Simulation summary

When NaPbTiBiO6 in #216 is calculated with mBJ, the electron band mass is 0.33 m_e.
When Pb3SnHgSe5 in R3m is calculated with OFR2, the calculated E_g^dir is 0.380 eV.
We ran r2SCAN+rVV10 on CoPtNi6 in #187 and found that its E_f is 0.0 eV atom⁻¹.
We ran HSE06 hybrid DFT on KIBr2 in #166 and found that its calculated E_g^dir is 3.120 eV and its harmonic mean of the directional hole effective masses is 2.001 m_e.
When Al2In4SbPAs4 in #8 is calculated with PBEsol+D3(BJ) (remark: doubtful: it includes the strain energy of another functional's geometry), the E_f is -0.2 eV atom⁻¹.
When half-Heusler TiNiGe (uniaxial strain ε = +0.8% along [111]) is calculated with r2SCAN meta-GGA, the calculated bandgap is 0.7 eV.
We ran BEEF-vdW on Na3Ba3As2Bi in P-62m (at 3 GPa) and found that its harmonic mean of the directional hole effective masses is 0.272 m_e.
We ran PET-OMat-S (machine-learned potential) on Pb3Mg2Se2Te3 in R3m and found that its lowest zone-center optical phonon frequency (negative if imaginary) is 30.76 cm^-1.
We ran HSE06 hybrid DFT on Mn3S2Te in #186 and found that its highest spin magnetic moment among all atomic sites is 4.568 μB.
When Zr2CrMnCo2 in Cmcm (-3% biaxial strain in the (100) plane) is calculated with DFT (PBEsol), the net magnetization is 0.2 μB per atom.
We ran DFT (PBEsol) on Rh4Ru5 in #139 (with the lattice vectors of Rh4Ni5) and found that its density of states within about 0.2 eV of the Fermi energy is 0.812 states/eV per atom.
We ran HSE06 hybrid DFT on Mg2ScAu2Ga2 in R-3m (remark: doubtful: it includes the strain energy of another functional's geometry) and found that its E_f is -0.6 eV atom⁻¹.